## α-SiO2 (quartz) (10-10) with 7.6 vicinal Si–OH per nm², etch step (*O)2Si(OH)2 + H2O(g) + H2O(g) → (*O)Si(OH)3 + *OH + H2O(g) (H2O breaking the Si-O back bond, with a second H2O as the proton's relay; once the site has reacted with 1 H2O), 1.31 nm² cell
rev-vdW-DF2//r2SCAN+rVV10 results
remark: not checked against measurements; a better way to the gas may need less
energy required to desorb the volatile reaction product: 0.45 eV